DFT results

| Formula | Space group | Case | Theory | Remark | Result |
|---|---|---|---|---|---|
| orthorhombic CsGaH$_{2}$ | Cmcm | - | DFT (r2SCAN) | - | V/N 22.4 Å³/atom |
| Cd2ZnPSCl | Cc | - | hybrid DFT (HSE06) | - | calculated E$_{g}$ (direct) 2.09 eV |
| LiAgZn4Al2O8 | P21 | - | the study of doping limits (r2SCAN, against HSE06's band edges) | - | Fermi-level limit for hole doping, measured upward from the top of the valence band 1.04 eV; n-type doping limit below the conduction band minimum 1.02 eV; lower of the two doping limits, each measured into the gap from its band edge 1.02 eV |
| orthorhombic ScCu$_{14}$Al | Pmm2 | (122) slab | DFT (r2SCAN) | on the second side of (122), N next to Sc, H to Cu and Sc | E$_{a}$(NH$_{3}$* dissociation, r2SCAN) 1.11 eV; NH$_{3}$ dissociation TS energy (r2SCAN) -0.29 eV |
| cubic Pr$_{3}$Al$_{3}$V$_{2}$O$_{12}$ | Ia$\bar{3}$d | - | DFT (r2SCAN) | - | V/N 12.2 Å³/atom |
| tetragonal BaZnAl$_{4}$Si$_{2}$ | P4/mmm | (001) slab | DFT (r2SCAN) | - | electron work function 1.40 eV |
| orthorhombic K$_{2}$NiSb$_{2}$ | Cmcm | - | DFT (r2SCAN) | - | r2SCAN-calculated ε$_{inf}$ 10.86 |
| Ca8Ga12O25(O2) | R3m | - | HSEsol | - | calculated E$_{g}$ (direct) 4.53 eV; calculated SOC-corrected band gap 4.48 eV; calculated density 3.66 g cm⁻³; formation energy ΔE$_{cp}$ relative to the most competing phases 45 meV/atom |
| rhombohedral NiHf$_{8}$Si$_{4}$Te$_{8}$ | R$\bar{3}$m | - | DFT (r2SCAN) | - | calculated density 8.61 g cm⁻³; formation energy ΔE$_{cp}$ relative to the most competing phases 171 meV/atom; cohesive energy per atom 5.17 eV/atom; electronic DOS g(E$_{F}$) 0.34 per eV per atom |
| tetragonal Cs$_{2}$MgAlGe$_{2}$ | P$\bar{4}$m2 | - | DFT (r2SCAN) | - | bulk modulus B$_{0}$ 14 GPa |
| tetragonal Ta$_{2}$BeSi$_{2}$ | P4/mbm | - | DFT (r2SCAN) | - | calculated band gap 0.00 eV |
| Zr4MoRuC2N2 | Pmma, no. 51 | - | DFT (r2SCAN) | - | bulk modulus B$_{0}$ 249 GPa |
| HfCu2P2 | P-3m1 | - | DFT (r2SCAN) | - | V/N 15.2 Å³/atom |
| tetragonal Li$_{8}$Te$_{2}$SeS | I4/mmm | - | DFT (r2SCAN) | - | V/N 19.8 Å³/atom |
| trigonal LaHf$_{2}$N$_{3}$ | P$\bar{3}$m1 | - | DFT (PBEsol) | - | calculated density 11.38 g cm⁻³; formation energy ΔE$_{cp}$ relative to the most competing phases -19 meV/atom; electronic DOS g(E$_{F}$) 0.27 per eV per atom |
| rhombohedral HgAl$_{4}$ | R$\bar{3}$m | - | DFT (r2SCAN) | - | V/N 17.8 Å³/atom |